Simulation summary

| compound | space group | system | method | remark | result |
|---|---|---|---|---|---|
| bixbyite indium(III) oxide | - | complex of substitutional molybdenum on the indium site and substitutional magnesium on the indium site (Mo_In–Mg_In), charge +1, spin 1/2, on the In site with 6 O at a mean 2.18 Å and the In site with 6 O at a mean 2.19 Å, about C1 symmetry, nucleus: In with 6 O at 2.10 to 2.39 Å, 3.39 Å from the atom with the most spin | DD-PBE0 on HSE06 geometries | - | CQ(¹¹⁵In) -102 MHz; Voronoi atomic spin population ρ 0.002 electrons |
| GaN(000-1):H | - | reaction GaCl(g) + H* → GaHCl* (insertion in a surface bond) at a surface N atom, H adatoms at 0.75 per surface atom, 1.05 nm² cell | r2SCAN+rVV10 | - | d(Ga–N) at the TS (bond formed) 3.08 Å; d(Ga–H) at the TS (bond formed) 1.66 Å; TS bond length of the N–H bond that is cleaved 1.77 Å; lower bound on the size of the imaginary frequency along the reaction coordinate at the TS 801 cm-1 |
| amorphous gallium zinc oxide with an atomic Ga:Zn ratio of 1:2 | - | O atom (neighbours Ga at 1.81 Å (which has 4 O), Zn at 1.90 Å (4 O), Zn at 1.93 Å (4 O); 3.19 Å from the defect) at an O vacancy holding one H (charge 0; as H on metal; the missing O was bonded to 2 Ga and 1 Zn; nearest metals Ga at 1.7 Å, Ga at 2.0 Å, Zn at 2.1 Å, Zn at 2.5 Å and Zn at 3.4 Å) | LAK on r2SCAN geometries | a learned potential made the glass; this form is never the stable one in HSE06 | s-like net spin within the atom's PAW radius 0.008 electrons; p contribution to the atom's net spin in its projector augmented-wave (PAW) sphere 0.046 electrons |
| a-Al2O3 (7.2 OH/nm²) | - | C atom (bonded to H and 2 C, and to Al of the surface) of adsorbed MgCp2 (with a ligand detached from its metal), surface coverage 0.90 nm⁻² | r2SCAN+rVV10 | one small patch, and a learned potential made the glass; the surface is metastable, as it has a lower form; partly dissociated, with a bond stretched by over 18%; a bond of the surface opens | bond distance R(C–H) 1.09 Å; shortest C–C bond length 1.45 Å; longest C–C bond length 1.46 Å; carbon–aluminum bond distance to the surface 2.08 Å; z coordinate relative to the highest non-hydrogen atom of the slab without adsorbate 0.3 Å |
| Al0.67Sc0.33N in the NaCl (B1) structure containing 4.17% zinc and 4.17% silicon on the metal sites | - | relaxed lattice parameters and positions (zero stress), one Al28Sc16Si2Zn2N48 SQS, no configurational averaging | DFT (LDA) | not checked against measurements | cell length a 4.179 Å |
| low quartz (silica) | - | complex of substitutional zirconium on the silicon site and substitutional carbon on the silicon site (Zr_Si–C_Si), lowest-energy configuration for each charge state | DFT-HSE06 | not checked against measurements | ΔE^f (q = 0, hydrostatic, ΔV/V0 = -1.5%) -20 meV; ΔE^f (q = 0, hydrostatic, ΔV/V0 = +1.5%) 20 meV; change in defect formation energy at -2% biaxial strain in the (001) plane for charge state 0 -30 meV; change in defect formation energy at -1% strain under uniaxial stress along [100] for charge state 0, most favorable orientation -82 meV; change in defect formation energy at +1% strain under uniaxial stress along [100] for charge state 0, most favorable orientation -41 meV |
| the reaction ScCp3* → Sc(cyclo[CCHCHCHCH])Cp2* + H* on Sc/Si-terminated ScSi(010) (axes c < a < b) | - | - | optB88-vdW//rev-vdW-DF2 | the same calculation in rev-vdW-DF2 missed its lab check | transition-state energy referenced to the vapour-phase reactant -1.68 eV |
| the reaction Ni(CH2CHCH2)(Cp)* → Ni(cyclo[CCHCHCHCH])(CH2CHCH2)* + H* on Ni-terminated δ-Ni2Si(100) (axes b < a < c) precovered with 4.8 I per nm² | - | 1.05 nm² cell | rev-vdW-DF2 | this method missed its lab check on clean surfaces' barriers; the layer rearranges into a higher form than its reference, and a lower one may exist | activation energy from the adsorbed reactant 1.50 eV; transition-state energy referenced to the vapour-phase reactant 0.66 eV |
| a-HfO2 (6.7 OH/nm²) | - | reaction O-H* + Si2Cl6 → O-Si(SiCl3)Cl2* + HCl (first ligand exchange; SiCl3 = trichlorosilyl), A_cell = 1.19 nm² | r2SCAN+rVV10 | not checked against measurements; one patch of a glass that a learned potential made | reactant adsorption energy (negative if bound) -1.75 eV; overall reaction energy at the most favourable site found (isolated reactants → isolated products) -1.13 eV |
| gallium arsenide | No. 216 | substitutional B on the Ga site at the Ga core of the undissociated 60° dislocation, Burgers vector 1/2⟨110⟩, line along ⟨110⟩, glide plane (111), core structure: glide set, with a 5/7 ring and a single period, one defect per 16.0 Å of line | DFT-r2SCAN | - | B nearest-neighbour distance at the dislocation core (q = 0) 2.09 Å; Löwdin atomic charge of B at the dislocation core (defect charge state 0) -0.42 e; distance from the dislocation core center to the most stable site, q = 0 4.4 Å; ΔV/V (Voronoi) of its most favorable site in the clean core (q = 0) -6.6 % |
| Si(110), with one H on each top Si atom | - | ordered monolayer of the alkene C6H12 (Si-H* + R-CH=CH2 → Si-CH2CH2R*, R = butyl), 3.19 molecules per nm², 2 per cell | optB88-vdW on rev-vdW-DF2 geometries | this kind of calculation missed its lab check; such changes were mostly too negative | Φ_coated − Φ_uncoated (step in E_vac at zero band bending) -0.55 eV |
| gaseous Zn(OH)(acac) | - | name: (acetylacetonato)(hydroxo)zinc | G0W0@ωB97X-D3(BJ)//ωB97X-D3(BJ) | not checked against measurements | negative of the energy of occupied level 2 relative to vacuum, counted from the highest, degenerate levels grouped 10.2 eV; negative of the energy of occupied level 3 relative to vacuum, counted from the highest, degenerate levels grouped 10.4 eV; negative of the energy of occupied level 4 relative to vacuum, counted from the highest, degenerate levels grouped 11.0 eV; negative of the energy of occupied level 5 relative to vacuum, counted from the highest, degenerate levels grouped 11.8 eV; negative of the energy of occupied level 6 relative to vacuum, counted from the highest, degenerate levels grouped 12.7 eV; negative of the energy of occupied level 7 relative to vacuum, counted from the highest, degenerate levels grouped 13.4 eV |
| polar orthorhombic (Pca21) ZrO2 with Sc on 6.25% of the cation sites and H on 3.12% of the anion sites | - | stress-free, one quasi-random Zr30Sc2O62H2 cell, uniform polarization reversal through the tetragonal structure | DFT-PBEsol | not checked against measurements | ferroelectric switching energy barrier 39.3 meV per formula unit; E_reversed − E_initial (dopants fixed in place) 5.9 meV per formula unit; spontaneous polarisation along c, taken as half the switched charge 51.7 μC/cm2 |
| cobalt | No. 225 | Mn_Co-C_i pair, 108-site cell, pair distance 3.96 Å, 1 common host neighbour, C with 6 Co neighbours, moments antiparallel | DFT-r2SCAN | - | μ(Mn) 3.43 μ_B; μ(C) 0.16 μ_B |
| gas-phase reaction SnCl4 + HBr → SnBrCl3 + HCl | - | - | transition-state theory with Eckart tunneling on PW6B95-D3(BJ)//ωB97X-D3(BJ) | the same calculation in ωB97M-V missed its lab check on rates | log₁₀[k∞(100 °C)/(cm³ molec⁻¹ s⁻¹)] -22.2; log₁₀[k∞(200 °C)/(cm³ molec⁻¹ s⁻¹)] -20.2; log₁₀[k∞(300 °C)/(cm³ molec⁻¹ s⁻¹)] -18.9; log₁₀[k∞(400 °C)/(cm³ molec⁻¹ s⁻¹)] -17.9 |
| rhodium metal | No. 225 | cleavage along a (111) plane doped with In at Rh sites, indium sheet concentration 4.0/nm², equivalent to 1 in every 4 primitive planar cells, neutral supercell, split at an interlayer distance of 2.19 Å | PBEsol on rescaled r2SCAN geometries | the same calculation in r2SCAN missed its lab check; may be of another magnetic state | E_seg per In atom (bulk → relaxed cleavage surface, negative values weaken cohesion) -1.26 eV; relative shift of the relaxed separation work from the pure-crystal value -16.6 % |
| GeSe with an amorphous structure | - | one H2O molecule | transition-state theory on r2SCAN on r2SCAN+rVV10 geometries | not checked against measurements; a learned potential made the glass; may hold only below about 10^4 Pa; uncertain by an order of magnitude or more; a real film may be far more permeable; in some cells a lower path may be missing, or what the saddle joins is unconfirmed, or the barrier is only a lower bound for its path | log10 permeability in mol/(m s Pa) at 25 °C (dilute-gas limit, median of 5 cells) -30.0 |
| bond scission in SiH2Br2* yielding SiHBr2* + H* on Si-terminated HfSi(210) (axes chosen so that b < c < a) | - | - | rev-vdW-DF2 | it probably has a faster way to split | Si-H bond length in the transition state (breaking bond) 2.08 Å; absolute value of the transition-state imaginary frequency, frozen slab 449 cm-1; Q_ads^TS (Bader, net) -1.06 e; ZPE correction to Ea,fwd -0.08 eV |
| V_O with NH added near the interface between amorphous Al2O3 and monolayer MoS2 | - | in the amorphous Al2O3, 1.5 Å away from interface 1 | r2SCAN+rVV10 | one site in one model; shallow levels aren't counted | charge state stable throughout the bandgap of single-layer MoS2 0.00 e |
| amorphous Ga-Zn oxide (Ga:Zn = 2:1) | - | O atom (bonded to 2 Ga and 1 Zn; 3.75 Å from the defect) at interstitial H (charge +1; as a hydroxyl; nearest metals Ga at 2.4 Å, Zn at 2.5 Å, Ga at 2.6 Å, Ga at 3.0 Å and Ga at 3.1 Å) | DFT-r2SCAN | not checked against measurements; a learned potential made the glass; without the cell's charged background, about 0.2 eV higher per unit of positive charge; with the core hole its sign may differ | initial-state O 1s core-level binding energy shift relative to the O average in the defect-free film 0.04 eV; change in the atom's initial-state O 1s binding energy on introducing the defect -0.18 eV |
| amorphous SiO_x (x = 1.5) in a supercell of composition Si44O66 | - | reaction Si-Si + HCl → Si-Cl + H-Si of one molecule with one Si-Si bond, at one 2.3 Å bond selected for low transition-state energy, attacked Si coordinated by 2 O and 2 Si, leaving Si by 3 O and 1 Si, its other bonds at 107°, 108° and 116° to the breaking bond | transition-state theory on r2SCAN+rVV10 | not checked against measurements; the glass is a bond-switching model; other bonds change too; no tunnelling or back reaction | pre-exponential factor including the ZPE term at 25 °C (log10 of the value in s⁻¹) 13.2; base-10 logarithm of the unimolecular rate constant in s⁻¹ for reaction of the pre-reactive complex at 400 °C 4.3; log10 of the number of reactions per bond per second at 400 °C when equilibrated with the gas at 1 bar 0.2; pre-exponential factor including the ZPE term at 400 °C (log10 of the value in s⁻¹) 12.8; base-10 logarithm of the unimolecular rate constant in s⁻¹ for reaction of the pre-reactive complex at 900 °C 7.8; log10 of the number of reactions per bond per second at 900 °C when equilibrated with the gas at 1 bar 2.6 |
| isolated neutral Tc–Re diatomic system | - | lowest electronic state found, unrestricted calculation | scalar-relativistic r2SCAN | - | expectation value of the total spin-squared operator S² at r = 1.4 Å 2.01; expectation value of the total spin-squared operator S² at r = 1.5 Å 2.02; expectation value of the total spin-squared operator S² at r = 1.6 Å 2.02; expectation value of the total spin-squared operator S² at r = 1.8 Å 2.02; expectation value of the total spin-squared operator S² at r = 2 Å 2.79 |
| clean AlN(10-10) | - | band of the symmetric N-C stretch of CH3 bonded to N (the lower in wavenumber of 2 such; one mode per cell) at the reacting site after the step Hf(NMe2)4 → Hf(NMe2)3* + NMe2*, 0.9 nm² per periodic cell | r2SCAN+rVV10 | not checked against measurements; the product may have lower forms | out-of-plane IR intensity per cell 2.6 km/mol |
| amorphous In-Zn oxide (In:Zn = 1:5) | - | O atom (of those within 4 Å) whose 1s level changes most at an O vacancy (charge 0) | r2SCAN with half a core hole | such values missed their lab check; a learned potential made the glass; some sites may ionize in a larger cell; some sites include a lasting rearrangement of the glass | shift in the centre of gravity of the O K-edge absorption with respect to the same atom in the absence of the defect, mean across 24 sites -0.12 eV; minimum signed shift among 24 sites of the O K-edge NEXAFS centroid from that of the same atom in the defect-free cell -0.65 eV; change in centroid energy of an atom's O K-edge absorption on introducing the defect, highest of 24 sites 0.35 eV; site-to-site variation in the centroid shift of the oxygen K-edge absorption spectrum (1σ, 24 sites) 0.26 eV; O K-edge absorption centroid shift relative to the same atom without the defect, averaged over the 9 sites coordinated by 1 In and 3 Zn -0.13 eV; shift of the O K-edge absorption centroid relative to the same atom without the defect, mean over the 8 sites bonded to 4 Zn -0.11 eV |